{"formula": "CsLaS₂O₈ (102̄)", "sg": "P2₁/c, #14", "case": "top layer O, then O, O and SO, from the bulk band edges", "xc": "r2SCAN", "electron affinity χ [eV]": 2.51}
{"formula": "CsTi2Cl7", "sg": "P21/m", "case": "(100) surface, ending in Cs over Cl, from the bulk band edges", "xc": "r2SCAN+U+rVV10", "electron affinity χ [eV]": 3.66}
{"formula": "zinc-blende AlSb (110)", "case": "top layer AlSb, then AlSb, from the bulk band edges", "xc": "HSE06", "electron affinity χ [eV]": 3.45, "observed": "electron affinity 3.65 eV (single crystal, (110) face, photoelectric threshold minus gap)"}
{"formula": "InCd₂AgSe₄ (110)", "sg": "I4̄2m, #121", "case": "top layer Cd₂Se₂, then AgInSe₂, from the bulk band edges", "xc": "r2SCAN+rVV10", "electron affinity χ [eV]": 5.18}
{"formula": "BaCu(SeO3)2", "sg": "C2/c", "case": "(100) surface, ending in O over Se, from the bulk band edges", "xc": "HSE06", "electron affinity χ [eV]": 2.88}
{"formula": "CrGaCu₂O₄ (011̄1)", "sg": "P3̄m1, #164", "case": "top layer a half-occupied layer of O, then a half-occupied layer of CuO, a half-occupied layer of Ga, a half-occupied layer of CuO, a half-occupied layer of O and Cr, from the bulk band edges", "xc": "r2SCAN+U", "electron affinity χ [eV]": 3.64}
{"formula": "CuZrF6", "sg": "P-1", "case": "(010) surface, ending in F over 2 F, from the bulk band edges", "xc": "r2SCAN", "electron affinity χ [eV]": 6.82}
{"formula": "Na2S2O7", "sg": "P-1", "case": "(100) surface, ending in O over NaO, from the bulk band edges", "xc": "r2SCAN", "electron affinity χ [eV]": 1.37}
{"formula": "Cu₂SrBaS₂F₂ (100)", "sg": "P4mm, #99", "case": "top layer BaCuSF, then SrCuSF, from the bulk band edges", "xc": "HSE06", "electron affinity χ [eV]": 0.63}
{"formula": "AlGaSrTe₄ (210)", "sg": "P4/nbm, #125", "case": "top layer Te, then Te, Te, SrGaAl and Te, from the bulk band edges", "xc": "r2SCAN+rVV10", "electron affinity χ [eV]": 4.42}
{"formula": "ilmenite-type SnZnO₃ (101̄7)", "sg": "R3̄, #148", "case": "top layer O, then ZnO and SnO, from the bulk band edges", "xc": "r2SCAN", "electron affinity χ [eV]": 5.46}
{"formula": "MnSn2NbO8", "sg": "Cmmm", "case": "(100) surface, ending in 2 O over MnSn2NbO4, from the bulk band edges", "xc": "r2SCAN+U", "electron affinity χ [eV]": 6.11}
{"formula": "NbTbBa₂O₆ (001)", "sg": "I4/m, #87", "case": "top layer TbNbO₄, then O, from the bulk band edges", "xc": "HSE06", "remark": "4f levels left out", "electron affinity χ [eV]": 1.59}
{"formula": "Cu₂SrO₃ (001)", "sg": "Cmmm, #65", "case": "top layer a half-occupied layer of Sr, then Cu₂O₃, from the bulk band edges", "xc": "r2SCAN", "electron affinity χ [eV]": 0.95}
{"formula": "InAg₂LaF₈ (101̄)", "sg": "P2/m, #10", "case": "top layer 2 F, then 2 F and LaAg₂In, from the bulk band edges", "xc": "r2SCAN", "electron affinity χ [eV]": 4.93}
{"formula": "CuV3O8", "sg": "P-1", "case": "(001) surface, ending in half a plane of Cu over O, from the bulk band edges", "xc": "r2SCAN", "electron affinity χ [eV]": 6.04}